Simulation summary

r²SCAN+rVV10 with HSE06 band edges predicts that the F-43m YPtSb(110)/F-43m InSb(110) heterojunction has an Ev(YPtSb) - Ev(InSb) of 0.746 eV and an Ec(YPtSb) - Ec(InSb) of 1.30 eV.
r²SCAN+rVV10 gives Pa-3 PdSb2(111)/R-3m B6O(0001) a minimum distance across the interface d_min of 2.19 Å and a dipole potential step across the interface of -0.379 eV.
r²SCAN+rVV10 predicts that Pnnm Pd2B(101)/Pcca BiGaO3(001) has a minimum distance across the interface d_min of 1.31 Å and a dipole potential step across the interface of -0.295 eV.
r²SCAN+rVV10 with HSE06 band edges gives Pm-3m HoHg(100) on I41/amd BaCu2O2(001) (remark: this method failed a lab check: a barrier's change between two metals on one substrate; 4f levels left out) a Schottky barrier height for electrons of 0.723 eV and a Schottky barrier height for holes of 1.86 eV.
r2SCAN gives Ba2YPaO6 (Fm-3m, no. 225) a volumetric mass density of 6.73 g/cm³, an energy above the convex hull of competing phases of 33 meV per atom and an energy of cohesion of 6.77 eV/atom.
r²SCAN+rVV10 gives Pm-3n W(110)/P-3m1 Ba3MgNb2O9(11-20) (remark: this method failed a lab check: work of separation) an ideal work of separation (W_sep) of 1.82 J/m2.
HSE06 with r²SCAN's spin-orbit shift gives MoTeS on Mo0.75W0.25S2 a calculated Eg(Mo0.75W0.25S2) of 2.06 eV and a calculated Eg(MoTeS) of 1.49 eV.
r²SCAN+rVV10 with HSE06 band edges gives the Fm-3m BaS(100)/I4/mmm Ca4P2O(001) heterojunction an Ev(BaS) - Ev(Ca4P2O) of -1.33 eV and an Ec(BaS) - Ec(Ca4P2O) of -0.298 eV.
r²SCAN+rVV10 with HSE06 band edges gives Fm-3m TiN(100) on P63/mmc InGaO3(11-20) (remark: this method failed a lab check: a barrier's change between two metals on one substrate) a Schottky barrier height for electrons of -0.0672 eV and a Schottky barrier height for holes of 3.36 eV.
r²SCAN+rVV10 with HSE06 band edges gives the C2/c Bi2Ti4O11(201)/Fd-3m Si(111) heterojunction an Ev(Bi2Ti4O11) - Ev(Si) of -2.53 eV and an Ec(Bi2Ti4O11) - Ec(Si) of -0.0919 eV.
r²SCAN+rVV10 with HSE06 band edges predicts that I4_1/amd TiO2(112) with a P6/mmm ScB2(11-20) overlayer (remark: this method failed a lab check: a barrier's change between two metals on one substrate) has a Schottky barrier height for electrons of 0.143 eV and a Schottky barrier height for holes of 3.45 eV.
r²SCAN+rVV10 with HSE06 band edges gives the 2D heterostructure Bi2Te3/GaSe an Ec(Bi2Te3) - Ec(GaSe) of -1.64 eV.
r²SCAN+rVV10 with HSE06 band edges gives the Pm-3m SrTiO3(110)/P-4m2 HgCdTe2(100) [zincblende (110)] heterojunction an Ev(SrTiO3) - Ev(HgCdTe2) of -2.51 eV and an Ec(SrTiO3) - Ec(HgCdTe2) of 0.394 eV.
r²SCAN+rVV10 predicts that 2H-CuScO2 (P63/mmc) (partner: Ag(001), face: (0 0 1)) has a work of adhesion to Ag(001) (r2SCAN+rVV10) of 1.90 J/m2, a ratio of work of adhesion to work of cohesion for the interface with Ag(001) (DFT, r2SCAN+rVV10) of 0.74 and a r2SCAN+rVV10 interfacial energy with Ag(001) of 1.22 J/m2.
r2SCAN gives the (105) facet of Nb2Mo (I4/mmm, no. 139) a surface energy per unit area of 2.65 J/m2.
r²SCAN+rVV10 predicts that P6/mmm NdGa2(10-12)/Fm-3m TiC(100) has an ideal work of separation (W_sep) of 2.23 J/m2, a minimum distance across the interface d_min of 1.99 Å and a contact potential Vc of -0.453 eV.
r²SCAN+rVV10 with HSE06 band edges gives P63mc GaN(0001)A on P63/mmc BN(0001) an Ev(GaN) - Ev(BN) of -1.23 eV and an Ec(GaN) - Ec(BN) of -3.55 eV.
r²SCAN+rVV10 gives Pm-3m MgAu(110)/C2/m As2Te3(201) a minimum distance across the interface d_min of 2.52 Å and a dipole potential step across the interface of -0.328 eV.
r²SCAN+rVV10 with HSE06 band edges predicts that the Pm-3m CsAu(100)/P-31m BaSb2O6(11-20) heterojunction has an Ev(CsAu) - Ev(BaSb2O6) of 2.88 eV and an Ec(CsAu) - Ec(BaSb2O6) of -0.918 eV.
r²SCAN+rVV10 gives Fm-3m NiO(100) on I4/mmm Ba2PbO4(001) an ideal work of separation (W_sep) of 1.01 J/m2, a minimum distance across the interface d_min of 2.13 Å and a dipole potential step across the interface of 1.88 eV.
r²SCAN+rVV10 predicts that Fm-3m YSb(100) on Pnnm CuSe2(101) has an ideal work of separation (W_sep) of 0.959 J/m2, a minimum distance across the interface d_min of 2.88 Å and a contact potential Vc of -1.15 eV.
r²SCAN+rVV10 with HSE06 band edges gives monolayer InSe on Y(0001) (remark: the sheet didn't stay whole; this method failed a lab check: a barrier's change between two contacts, against spectra) a Schottky barrier height for electrons of 0.880 eV and a Schottky barrier height for holes of 1.53 eV.
r²SCAN+rVV10 predicts that Im-3m Ta(111)/P-4m2 AlGaAs2(100) [zincblende (110)], coincidence cell 4 (remark: this method failed a lab check: work of separation) has an ideal work of separation (W_sep) of 3.22 J/m2.
r²SCAN+rVV10 predicts that P2_1/m HfSe3(001)/Pnma Ba3GeO(010) has an ideal work of separation (W_sep) of 0.959 J/m2, a minimum distance across the interface d_min of 3.20 Å and a dipole potential step across the interface of 3.06 eV.
r²SCAN+rVV10 gives P-3m1 SrMg2Sb2(0001)/R-3m CuAlO2(01-12) an ideal work of separation (W_sep) of 0.713 J/m2, a minimum distance across the interface d_min of 2.04 Å and a dipole potential step across the interface of 0.206 eV.
r2SCAN predicts that eta-Hf3N2 has an incompressibility of 223 GPa.
r²SCAN+rVV10 with HSE06 band edges gives ZrS3 monolayer supported on Sn(101) (remark: this method failed a lab check: a barrier's change between two contacts, against spectra) a Schottky barrier height for electrons of 0.122 eV and a Schottky barrier height for holes of 1.90 eV.
r²SCAN+rVV10 with HSE06 band edges predicts that P63/mmc Ti2AlC(0001) on I4/mmm Th2N2Te(103) (remark: this method failed a lab check: a barrier's change between two metals on one substrate) has a Schottky barrier height for electrons of 0.290 eV and a Schottky barrier height for holes of 1.76 eV.
r²SCAN+rVV10 predicts that R-3m PtCoO2(01-12) on Fm-3m ZrO2(110), fit 3 (remark: this method failed a lab check: work of separation) has an ideal work of separation (W_sep) of 1.50 J/m2.
r²SCAN+rVV10 gives P63/mmc ScTe(10-11) on P42/mnm MoO2(100) an ideal work of separation (W_sep) of 2.72 J/m2, a minimum distance across the interface d_min of 1.93 Å and a contact potential Vc of -2.76 eV.
HSE06+SOC predicts that the interface of In0.1875Al0.125Ga0.6875As with Al0.5Ga0.5As0.625Sb0.375, (001) orientation, at the in-plane lattice constant of GaAs has an Ec(Al0.5Ga0.5As0.625Sb0.375) - Ec(In0.1875Al0.125Ga0.6875As) of 0.339 eV, an Ev(In0.1875Al0.125Ga0.6875As) - Ev(Al0.5Ga0.5As0.625Sb0.375) of -0.292 eV, a calculated Eg(In0.1875Al0.125Ga0.6875As) of 1.23 eV and a calculated Eg(Al0.5Ga0.5As0.625Sb0.375) of 1.28 eV.
an estimate of the branch point (r²SCAN+rVV10) gives SrGeS3 (P2_1/c, no. 14) a branch-point energy relative to the valence band maximum of 1.46 eV.